DFT results

compound  symmetry  system  theory  result
silicon diiodide  P-1  -  r²SCAN+D4  lattice energy UL 117.4 kJ/mol
KMn₂PS  I4mm  transition: Néel  r²SCAN+rVV10 fit to orders, mean field  mean-field Néel temperature T_N from energy mapping 1743 K